Simulation summary

compound  space group  system  method  remark  result
aqueous-phase scission of the hafnium–oxygen bond in Hf(OH)3-OHf(OH)3 (a molecular model for HfO2) by the F⁻ ion  -  microsolvated by 4 extra waters, 1 mol/L etchant, metal binds the entering ligand first  PBE0-D3(BJ)/SMD//B3LYP-D4  this method missed its lab check; the change with temperature is unreliable; the metal has fewer neighbors than in many solids, so may react far more easily than its film; the metal may hold too few waters; ωB97M-V's barriers on metals are below measured ones; forms with a further bridge, which can be much lower, were left out  log10 k (Eyring, per bond, k in s⁻¹, 80 °C, 1 M etchant) 4.3
Si(110), with one H on each top Si atom  -  etch step I2(g) → I (on the site's neighbour I) + I (on the site's neighbour Si), with the surface's Si-Si (the named bond) parted (the first reaction of I2 near the Si-Si chain bond of (*Si)(*SiH)SiI2; once the site has reacted with 1 HI), 1.25 nm² cell  r2SCAN+rVV10  -  scissile I–I bond length in the transition-state geometry 3.00 Å; lower bound on the imaginary frequency of the transition state 357 cm⁻¹
orthorhombic HfO2  Pca2_1, #29  aluminum-aluminum pair (Al_Hf–Al_Hf), charge -1, spin 1/2, about C1 symmetry, nucleus: Al with 6 O at 1.86 to 2.03 Å, part of the defect, 1.86 Å from the atom with the most spin  PBEsol on HSE06 geometries  this charge is never the stable one; the electron may be partly the host's own; the isotropic part lacks core polarization  a_iso(²⁷Al) -25.4 MHz; ²⁷Al anisotropic hyperfine constant b (A∥ = a + 2b) 1.15 MHz
zircon-type HfSiO4  -  scandium dopant on a hafnium site, charge 0, spin 1/2, about C1 symmetry, nucleus: Sc with 8 O at 2.08 to 2.71 Å, part of the defect, 2.71 Å from the atom with the most spin  HSE06  transition-metal guests' couplings missed their lab check; a lower, rearranged state exists  smallest-magnitude principal value of the ⁴⁵Sc hyperfine tensor -6.88 MHz; principal ⁴⁵Sc hyperfine coupling constant (second largest in magnitude) -9.82 MHz; scandium-45 principal hyperfine parameter of greatest magnitude -10.2 MHz; core spin-polarisation part of the isotropic HFCC of scandium-45 0.29 MHz
wz-ZnS with a cation-site Mg concentration of 16.7%  -  zero external stress, single Zn40Mg8S48 SQS cell, lowest-lying free (unconstrained) switching path found, 48-f.u. cell  r2SCAN  not checked against measurements  polarization switching barrier 72.8 meV per formula unit
InP:Ti (F-43m, N_Ti = 6.1×10²⁰ cm⁻³, 3.12% of In sites)  -  periodic neutral dopants, r2SCAN+rVV10 lattice of the undoped material, dopant site symmetry -42m, SOC not included  LAK on r2SCAN geometries  not checked against measurements  computed Eg (undoped host) 1.599 eV
AlN  -  silicon-scandium pair (Si_Al–Sc_Al), charge 0, spin 1/2, about C1 symmetry, nucleus: Sc with 4 N at 2.05 to 2.13 Å, part of the defect and with the most spin  r2SCAN on HSE06 geometries  -  Voronoi spin population of the atom 0.345 electrons
*HCOOH → *COOH + *H on CH2CHCH2*-precovered Ru(0001), 2.9 CH2CHCH2* nm⁻²  -  1.02 nm² surface supercell  optB88-vdW//rev-vdW-DF2  the same calculation in rev-vdW-DF2 missed its lab check on clean surfaces' barriers; any barrier to entering the layer is left out  ETS − E(gas-phase reactant) -0.30 eV
CH3OH adsorbed on Si-terminated ZrSi2(021) (axes c < a < b)  -  -  r2SCAN+rVV10//rev-vdW-DF2  the same calculation in rev-vdW-DF2 missed its lab check  energy of adsorption (negative = exothermic) -0.80 eV; energy of formation from CH4(g), H2O(g) and H2(g) 0.48 eV
ordered Hf0.5Zr0.5O2  Pc, #7  scandium-nitrogen pair (Sc_Hf–N_O), atomically ordered alloy, global-minimum geometry for each charge state q  HSE06  not checked against measurements  formation energy relative to the unstrained crystal at -1.5% hydrostatic volume strain, charge +2, Fermi energy at the valence band edge 73 meV; formation energy relative to the unstrained crystal at +1.5% hydrostatic volume strain, charge +2, Fermi energy at the valence band edge -85 meV; change in defect formation energy at -2% biaxial strain in the (001) plane for charge state +2, with the Fermi level at the VBM 132 meV; change in defect formation energy at +2% biaxial strain in the (001) plane for charge state +2, with the Fermi level at the VBM -194 meV; formation energy relative to the unstrained crystal at -1% strain under [100] uniaxial stress, charge +2, Fermi energy at the valence band edge 5 meV; formation energy relative to the unstrained crystal at +1% strain under [100] uniaxial stress, charge +2, Fermi energy at the valence band edge -7 meV
bare Co(0001) slab  -  recoil ejection of Co from the surface, single trajectory, 6.708 eV recoil of the topmost Co atom along the outward surface normal, 9 Co–Co bonds to the substrate, cell area 0.63 nm², T = 0 K  r2SCAN molecular dynamics  -  maximum restoring force F_max on Co 2.13 eV/Å; upward shift of the cobalt atom where the force is largest 1.66 Å; polar angle of the outgoing velocity as the Co comes free 2 deg; E∥ of Co as it clears the surface 0.00 eV; kinetic energy in the slab upon escape of the cobalt atom 0.20 eV; maximum substrate atom displacement at the moment of Co escape 0.21 Å
substitutional indium (In_Hf) near the interface in an amorphous HfO2-on-InGa3Zn2O8 stack, both layers amorphous  -  within a-HfO2, 0.6 Å beyond interface 2, first shell of 6 O  TASK  one site in one model; a metastable level in HSE06; includes a wider rearrangement of the stack; involves a charge at which the stack's own anions bond to each other; not converged with the cell's size; the same calculation in HSE06 missed its lab check  Fermi level above the amorphous InGa3Zn2O8 VBM at which charge states +1 and 0 have equal formation energy 1.23 eV